crystal, space group, method, remark, E_f [eV/atom]
In5MnYb, P4/mmm, MACE-MPA-0 (machine-learned potential), -, -0.17
Ru5Cu2Ag, Cm, SOGGA, doubtful: it includes the strain energy of another functional's geometry, 0.33
Mo2WTaS8, P3m1, LDA, doubtful: it includes the strain energy of another functional's geometry, -1.09
rhombohedral NiNaO2, -, PBEsol, -, -1.18